Computed values

crystal	symmetry	experiment	functional	result
Tl2SHBr	P2_1/m, monoclinic	-	r²SCAN+rVV10 shifted to the HSE06 gap	theoretical E_onset − E_g 0.10 eV; photon energy at which the direct absorption coefficient reaches 10 μm⁻¹ 3.05 eV; α_direct at λ = 589 nm 0.00 per μm; ideal solar cell efficiency for a 0.5 μm thick absorber with direct absorption only 13.3 %
RhCaSb2	P4/nmm, tetragonal	-	r2SCAN meta-GGA	avg. Bader charge (Ca) 1.41 e; avg. Bader charge (Rh) -0.65 e; avg. Bader charge (Sb) -0.38 e
U3Fr2S8	C2/m, monoclinic	-	r²SCAN+rVV10	theoretical VBM–CBM gap 0.25 eV
iron(II) dihydrogen pyrophosphate	C2/c, monoclinic	-	r²SCAN+U shifted to the HSE06 gap	principal refractive index at 589 nm (41° from a) 1.61; index of refraction at 589 nm for light polarized 29° from the c-axis 1.62; n_b(589 nm) 1.70
ZnHf3N2	P63/mmc	-	r2SCAN meta-GGA	K_0 182 GPa
BaPdO3	R-3m	-	r2SCAN meta-GGA	electron effective mass m_n* (density of states) 5.1 m₀; conduction-band effective DOS at 300 K 2.9e+20 cm^-3; energy of the next conduction band above the lowest one 0.52 eV; effective mass of a hole (m*_h) 2.8 m₀; m*_DOS,h 4.5 m₀; effective density of states in the valence band at 300 K 2.4e+20 cm^-3
Y4Pd3Ga	Pmm2	-	r2SCAN meta-GGA	enthalpy of formation -0.86 eV/atom
Fr2AgCmF6	Fm-3m, cubic	-	r2SCAN meta-GGA	E_hull 26 meV/atom; D_calc 7.21 g/cm³; net magnetic moment 7 μB per formula unit; formation energy E_f calculated with spin–orbit coupling (SOC) -3.045 eV/atom
TeF4	P212121	density = 4.22 g/cm³ (orthorhombic, single crystal, pycnometry)	r²SCAN+rVV10	modulus of elasticity in shear 12.8 GPa; modulus of elasticity 31.7 GPa; Poisson's coefficient ν 0.24; D_calc 4.78 g/cm³; hydrostatic bulk modulus 19.2 GPa; universal elastic anisotropy (A_U) 1.1
BeZnSi2N4	I-4, tetragonal	-	GW (G₀W₀@r²SCAN)	theoretical VBM–CBM gap 5.47 eV
BaPtO3	C2/m	-	r2SCAN meta-GGA	V_zz(Ba) 9.24 ×10²¹ V/m²; EFG asymmetry parameter η at the Ba site 0.09; magnitude of the Ba quadrupole coupling constant 52.7 MHz; highest nuclear quadrupole resonance frequency of barium 26.4 MHz
Cr3Se2S2	C2/m, monoclinic	-	r2SCAN meta-GGA	ω_p 1.63 eV; r.m.s. Fermi speed 2.61 ×10⁵ m/s; figure of merit ρ_0λ 54.0 ×10⁻¹⁶ Ω m²; lowest plasma frequency ω_p 1.19 eV; maximum plasma frequency 1.87 eV; ρ_0λ along the best axis 42.2 ×10⁻¹⁶ Ω m²
Zr2UK2Se6	C2/m, monoclinic	-	r²SCAN+rVV10	enthalpy of formation -1.61 eV/atom
C6H8N2O2	P2_1/c, monoclinic	-	r²SCAN+rVV10	m_e* 3.60 m₀
KHgO3C3N3	Pnma, orthorhombic	-	r2SCAN meta-GGA	K 3p PDOS per atom integrated over occupied states 6.0; barycentre of the filled part of the K 3p band referenced to the valence band edge E_v -11.59 eV; Hg 5d PDOS per atom integrated over occupied states 9.8; barycentre of the filled part of the Hg 5d band referenced to the valence band edge E_v -5.09 eV; C 2p PDOS per atom integrated over occupied states 1.8; barycentre of the filled part of the C 2p band referenced to the valence band edge E_v -5.09 eV
PtPb2Cl6	P2_1/c, monoclinic	-	r²SCAN+rVV10	Pb 6s PDOS per atom integrated over occupied states 2.0; barycentre of the filled part of the Pb 6s band referenced to the valence band edge E_v -6.80 eV; Pb 6p PDOS per atom integrated over occupied states 1.2; Pt 5d PDOS per atom integrated over occupied states 8.6; barycentre of the filled part of the Pt 5d band referenced to the valence band edge E_v -1.85 eV; Cl 3p PDOS per atom integrated over occupied states 5.4